Calculated properties

| Crystal | System | Method | Shortest bond length Mo-Mo [Å] | Longest bond length Mo-Mo [Å] | Shortest bond length Mo-O (to the adsorbate) [Å] | Longest bond length Mo-O (to the adsorbate) [Å] |
|---|---|---|---|---|---|---|
| bare (110)-oriented molybdenum surface | surface Mo atom (bonded to 10 Mo, and to 2 O of the adsorbate; 0.1 Å above the adsorbate-free surface's top heavy atom) beside intact adsorbed hexafluoroacetylacetone (enol), coverage 0.89 per nm² | r2SCAN+rVV10 | 2.67 | 3.26 | 2.20 | 2.31 |